First-principles data

1. Mo3Si (Pm-3n), S_i migration, at the top of the highest barrier on the 3D diffusion pathway, 3 Mo and 2 Si neighboring S: DFT (r2SCAN) minimum S-Mo distance 2.19 Å, minimum S-Si distance 2.37 Å, distance from S to the nearest ideal Mo lattice site 1.73 Å, jump length λ of the sulfur atom 1.88 Å